{"formula": "TlF3 (thallium(III) fluoride)", "sg": "Pnma", "case": "(010) slab, d_slab = 3.5 Å", "xc": "r2SCAN", "calculated band gap [eV]": 3.1}
{"formula": "α″-Fe8N", "xc": "HISS", "calculated band gap [eV]": 0.0}
{"formula": "Fe4PtNi", "sg": "Pmmm", "xc": "HSE06", "calculated band gap [eV]": 0.0}
{"formula": "Ba2Pt2Au2BiAsSb2", "sg": "Pm", "xc": "PBEsol", "calculated band gap [eV]": 0.0}
{"formula": "AuAsTe", "sg": "Pnma", "xc": "HSE06", "calculated band gap [eV]": 0.0}
{"formula": "AgBO2 (silver metaborate)", "sg": "I-42d", "case": "(110) slab, d_slab = 8.2 Å", "xc": "GW (G0W0 from r2SCAN)", "calculated band gap [eV]": 3.9}
{"formula": "Sc2CuGa2", "sg": "C2/m", "case": "(010) slab, d_slab = 4.1 Å", "xc": "PBEsol", "calculated band gap [eV]": 0.0}
{"formula": "EuGa4", "sg": "I4/mmm", "case": "(100) slab, d_slab = 4.3 Å", "xc": "r2SCAN", "calculated band gap [eV]": 0.0}
{"formula": "ZrTiTe3", "sg": "P2_1/m", "case": "(010) slab, d_slab = 9.5 Å", "xc": "r2SCAN+D3(BJ)-ATM", "calculated band gap [eV]": 0.0}
{"formula": "Ru5Ir6Co", "sg": "Immm", "case": "(001) slab, d_slab = 11.3 Å", "xc": "PBEsol", "calculated band gap [eV]": 0.0}
{"formula": "CaTiF6", "sg": "Fm-3m", "xc": "HSE06", "calculated band gap [eV]": 7.1}
{"formula": "Ta2MoGa2", "sg": "P4/mbm", "xc": "r2SCAN", "calculated band gap [eV]": 0.0}